Calculated properties

Na2ZnOTe (No. 123) by vdW-DF2 → elastic modulus C44 32.73 GPa, Poisson's ratio νH in the Hill approximation 0.267, polycrystalline longitudinal sound velocity 3.900 km s⁻¹, speed of sound (shear waves, polycrystal) 2.200 km s⁻¹, ΘD (elastic) 269.2 K
Cs4Ca2Te3S (No. 8), [001]–[010] shear strain: +4.5% by DFT (PBEsol) → strain energy 0.733 meV per atom, stress in shear 0.174 GPa
Au2S (Pn-3m), +0.8% uniaxial strain along [111] by DD-r2SCANH → calculated direct band gap 3.251 eV
Sr2MnMgO2Se2 (No. 8) by r2SCAN meta-GGA → average distance from the Mg site to its first coordination shell 1.892 Å
Ta3Nb5Au2 (No. 38), 4 GPa by PET-MAD-S 1.6 (machine-learned potential) → lowest q = 0 optical phonon frequency ν_opt (minus sign if imaginary) 28.57 cm-1
LuAlCO (No. 186) by DFT (PBEsol) → elastic modulus C13 104.2 GPa, elastic modulus C33 316.0 GPa, elastic modulus C44 109.5 GPa, Poisson's ratio νH in the Hill approximation 0.228, polycrystalline longitudinal sound velocity 6.518 km s⁻¹, speed of sound (shear waves, polycrystal) 3.867 km s⁻¹
CaY2GeO6 (No. 148) by HSE06 hybrid DFT → lowest q = 0 optical phonon frequency ν_opt (minus sign if imaginary) 161.4 cm-1
RbAsS2 (Cc), -1% biaxial strain in the (010) plane by SCAN+rVV10 → atomic volume 30.3 Å³/atom
ZnHfN2 (No. 156), 5 GPa by B1WC → calculated direct band gap 3.876 eV
SrH2GeO2BrCl (No. 8) by r2SCAN meta-GGA → D_calc 3.771 g/cm3, mean nearest-neighbor separation 1.712 Å, a 11.35 Å, b 3.836 Å, c 7.225 Å, angle between the a and c axes of the conventional cell 119.9 °
Zr2AgGa (No. 123) by WC → E_f -0.36 eV per atom
Si3GeO8 (No. 3) by r2SCAN meta-GGA → calculated band gap 5.21 eV
Cs2KNaOI2 (No. 71), -2.4% isotropic strain within the (001) plane by HSE06 hybrid DFT → calculated direct band gap 2.861 eV
CsScS2O8 (No. 164) by TASK → calculated band gap 5.53 eV
CsCl-type CoSi (Pm-3m) by DFT-LDA → density of states within about 0.4 eV of the Fermi energy 0.697 states/eV per atom, DOS spin polarization near EF -35.94 %, largest on-site spin moment 0.502 μ_B
ScZrCo4 (F-43m) by PET-OMat-S (machine-learned potential) → atomic volume 13.5 Å³/atom